Calculated properties

| crystal | system | method | remark | result |
|---|---|---|---|---|
| amorphous In-Ga-Zn oxide (In:Ga:Zn = 2:1:2) | Ga atom (bonded to 5 O; 3.85 Å from the defect) at an O vacancy holding one H (charge +1; as H on metal; the missing O was bonded to 1 Ga and 3 Zn; nearest metals Zn at 2.0 Å, Zn at 2.2 Å, Ga at 2.3 Å, Zn at 2.7 Å and Zn at 3.3 Å) | HSE06 on r2SCAN geometries | such values missed their lab check; a learned potential made the glass | NQCC C_Q for Ga-71 -14.2 MHz |
| reaction Co(CH2CHCH2)(CO)3(g) + 2 SiH2Cl2(g) → CoSi2(s) + 3/2 C2H2(g) + 3 CO(g) + H2(g) + 4 HCl(g) | - | ωB97M(2) with measured sublimation enthalpies and rev-vdW-DF2's formation energy of the solid | the same calculation in ωB97M-V missed its lab check | enthalpy change of the reaction at 298 K 8.14 eV |
| WF<sub>6</sub> + PH<sub>3</sub> → W(PH<sub>2</sub>)F<sub>5</sub> + HF (gas-phase protonolysis) | - | ωB97M-V//ωB97X-D3(BJ) | - | quantum tunnelling correction factor at 100 °C from the Eckart model for the highest transition state 1.9; quantum tunnelling correction factor at 200 °C from the Eckart model for the highest transition state 1.5; quantum tunnelling correction factor at 300 °C from the Eckart model for the highest transition state 1.3; quantum tunnelling correction factor at 400 °C from the Eckart model for the highest transition state 1.2 |
| reaction Al(dmap)I2* → AlI2* + dmap* on Al/Cu-terminated η2-CuAl(001) (axes b < c < a) | dmap: 1-dimethylamino-2-propoxide | rev-vdW-DF2 | - | Al-O bond length in the transition state (breaking bond) 3.29 Å; TS imaginary mode frequency with a frozen slab (absolute value) 25 cm⁻¹; net atomic Bader charges summed over the adsorbate in the transition state -0.88 e; ZPE(TS) − ZPE(reactant state) -0.03 eV |
| Al2O3/SiO2 on Si(001) | O atom (bonded to 2 Si at 1.62 to 1.64 Å with an angle of 157°; 1.6 Å from the defect's centre; 0.1 Å into the Si from the Si/SiO2 interface at the channel's upper face) at a Si dangling bond (backed by two Si and one O) (charge 0; spin moment 1 μB; 0.6 Å into the Si from the Si/SiO2 interface at the channel's upper face) in a stack | HSE06 ΔSCF | atoms' shifts narrowly missed their lab check; one small model of the interface; the mean of any spin-split line; includes this model's interface dipole | O 1s core-level shift relative to the mean binding energy inside the defect-free amorphous SiO<sub>2</sub> on the channel's upper face -1.42 eV |
| c-BN | substitutional Fe impurity at the B site (Fe<sub>B</sub>), charge -1, 4 unpaired electrons | r²SCAN | - | separation between the iron atom and each of its 4 nearest nitrogen atoms 1.83 Å; Fe–N stretching force constant for the 4 nearest N neighbors 19.8 eV/Å² |
| isolated C adatom on Fe(100) | - | RPBE | - | d<sub>TS</sub>(ad–Fe), shortest, lowest-barrier hop 1.81 Å; z<sub>TS</sub> − z<sub>top</sub>(clean) for the lowest-barrier hop 0.03 Å; Bader charge at the saddle point of the lowest-barrier hop -1.02 e; absolute value of the Hirshfeld-projected spin moment on the adatom, easiest-hop TS 0.13 μB |
| glassy LaAlO<sub>3</sub> | one Ar atom, at one cell's lowest site, centred 2.37 Å from the nearest atom of the undisturbed glass, closest contact Ar to O 2.74 Å | r2SCAN on r2SCAN+rVV10 geometries | not checked against measurements; a learned potential made the glass | dissolution energy (referenced to the free gas, negative if favorable) 0.81 eV |
| Re adatom on suspended single-layer 1H-MoS<sub>2</sub> with a single Nb_Mo substitution | - | rev-vdW-DF2 on r2SCAN+rVV10 geometries | not checked against measurements; assumes that the spin changes freely; a lower state that displaces an atom of the sheet isn't counted | penetration barrier through the sheet from the most stable site 2.83 eV |
| gaseous FeOBr2 | name: dibromooxoiron | binary-encounter-Bethe (BEB) theory on Hartree-Fock orbitals with an ωB97M-V threshold | not checked against measurements; its ionization threshold is unsure | total electron ionization cross section at 12 eV 0.121 Å² |
| selenium interstitial embedded in the layer of an unsupported 2H-WSe<sub>2</sub> monolayer | - | HSE06 | the same atoms are lower as another defect; may be a broken-symmetry spin state; such sites, shapes and spins missed their lab check | M<sub>tot</sub> (spin only, q = 0) 0.0 μB |
| reaction Ru(chd)(CO)3* + O* → Ru(CO)3* + cyclo[CH(O)CH2CH2CHCHCH]* on Ru(10-15) | chd: 1,3-cyclohexadiene | optB88-vdW//rev-vdW-DF2 | this method puts whole depositions too far uphill | ΔE of reaction with adsorbates at infinite separation -0.02 eV |
| CH<sub>3</sub>OH(ad) → CH<sub>2</sub>OH(ad) + H(ad) on Cp/Rh(111) (Cp precoverage 1.9 × 10¹⁴ cm⁻²) | 1.57 nm² cell | harmonic transition-state theory on RPBE//rev-vdW-DF2 | - | log10(k<sub>f</sub>/s⁻¹) at 200 °C 2.9; log10(k<sub>f</sub>/s⁻¹) at 300 °C 4.5; log10(k<sub>f</sub>/s⁻¹) at 400 °C 5.6; log10 of the backward rate constant in site⁻¹ s⁻¹ at 300 °C and unit coverages 7.6 |
| fluorine-terminated m-HfO<sub>2</sub>(001) with a bridging F density of 7.6 nm⁻² | O atom (bonded to H and O, and to Hf of the surface; donating an H bond to F, donating an H bond to O; one of 2 alike) of intact adsorbed H2O2, coverage 0.95 per nm² | r2SCAN on r2SCAN+rVV10 geometries | one of several forms of this termination; the surface is metastable, as it has a lower form | Bader atomic charge q(O) in the electronic ground state -0.65 e; peak-to-peak variation of the initial-state oxygen 1s shift among like atoms 0.13 eV |
| densified SiO<sub>2</sub> glass | reaction Si-O + HCl → Si-Cl + H-O of one molecule with one Si-O bond, at one 1.62 Å bond picked as typical, with the attacked Si bonded to 4 O, and the leaving O to 2 Si at an angle of 137° to the bond | transition-state theory on r2SCAN+rVV10 | not checked against measurements; the glass is a bond-switching model; may be several orders of magnitude too high; the highest of 2 saddles; rough, as the saddle's unstable mode wasn't resolved; no tunnelling or back reaction | lg k at 25 °C (rate constant k in s⁻¹, reactant molecule already beside the bond) -10.1; lg r at 25 °C (reaction frequency r per bond in s⁻¹, gas uptake equilibrated at 1 bar) -41.1 |
| MgAl<sub>2</sub>O<sub>4</sub> spinel | substitutional Ru impurity at the Al site (Ru<sub>Al</sub>) | DD-RSH-CAM | a further charge may be stable | maximum stable charge state 2 e; lowest stable charge state q -2 e |
| O-deficient site (V_O) with added N close to the a-HfO<sub>2</sub>/a-In<sub>3</sub>GaZn<sub>2</sub>O<sub>8</sub> interface | 0.0 Å into the amorphous HfO2 from interface 2 | HSE06 | one site in one model; includes a wider rearrangement of the stack; this method missed its lab check | +4/+2 trap level above the valence band edge of amorphous In<sub>3</sub>GaZn<sub>2</sub>O<sub>8</sub> 1.28 eV |
| zinc-blende Ge<sub>0.5</sub>Si<sub>0.5</sub> | substitutional Co impurity at the Si site (Co<sub>Si</sub>), ordered model, neutral, 1 unpaired electron | HSE06 (partly with r2SCAN force constants) + T-matrix and Boltzmann transport | the same calculation in r2SCAN missed its lab check; leaves out scattering by the defect's spin or reorientation; rough, as its electronic state depends on the k-points; the real, disordered material conducts heat much less well | defect concentration at which κ<sub>latt</sub>(300 K) is 10% below its defect-free value 7.5e+17 cm⁻³; defect concentration at which κ<sub>latt</sub>(300 K) is 50% below its defect-free value 1.7e+19 cm⁻³ |
| initially adsorbate-free Cu(110) slab with S added at an areal density of 8.4 nm⁻² | recoil ejection of S from the surface, kick along the outward normal to the S atom, which has 4 S-Cu bonds to the surface and is outermost, 0.72 nm² cell at 0 K, one trajectory after a recoil of 6.292 eV | r2SCAN molecular dynamics | - | displacement of S along the outward surface normal after 96.49 fs 3.50 Å; displacement of S along the outward surface normal after 133.91 fs 4.05 Å |
| GaAs(110) (initially clean) + 8.9 HBr(ads) per nm² | 1.35 nm² cell | r2SCAN+rVV10 | a rebuilt layer, which a real surface needn't reach | mean atoms-in-molecules (AIM) charge by Bader partitioning for added Br with Ga coordination number 1 -0.53 e; mean Br-Ga bond length for added Br bonded to 1 Ga 2.324 Å |
| Ir(CO)<sub>2</sub> + allyl⁺ fragmentation channel of gaseous Ir(allyl)(CO)<sub>2</sub> under electron impact, with 2 e⁻ outgoing | - | CCSD(T)//ωB97X-D3(BJ) | not checked against measurements | thermochemical threshold at 0 K 11.62 eV |
| W(110)-(2×1) with 0.5 ML of O in threefold hollow sites | surface W atom (bonded to 2 O and 10 W, and to O of the adsorbate; 1.1 Å below the adsorbate-free surface's top heavy atom; one of 2 alike) beside reacted MoO2Cl2 (split into ClMoO2 (on W) and Cl (on W)), coverage 0.88 per nm² | r2SCAN on r2SCAN+rVV10 geometries | other products may be lower | Bader atomic charge q(W) in the electronic ground state 0.88 e; Bader charge of W with the core hole (hole charge included) 0.33 e |
| pristine anatase TiO<sub>2</sub>(101) | reaction SiCl3* → SiCl2* + Cl* (further dissociation; following Si2Cl6 → SiCl3* + SiCl3*; the grafted Si is bonded to one O of the surface; SiCl3 = trichlorosilyl), 1.16 nm² cell | r2SCAN+rVV10 | other bonds change too | transition-state interatomic distance of the Cl–Ti bond made in the reaction 2.80 Å; transition-state interatomic distance of the Si–O bond made in the reaction 2.36 Å; transition-state interatomic distance of the Si–Cl bond broken in the reaction 2.14 Å; lower bound on the imaginary mode frequency at the first-order saddle point 208 cm⁻¹ |
| MoI<sub>4</sub> + CH<sub>3</sub>OH → Mo(CH<sub>3</sub>O)I<sub>3</sub> + HI (gas-phase protonolysis) | - | ωB97X-D3(BJ) | - | transition-state entropy relative to the separated reactants at 298 K and 1 bar for the triplet pathway -154.4 J/(mol K); ΔZPE‡ relative to separated reactants (triplet path) -11.9 kJ/mol |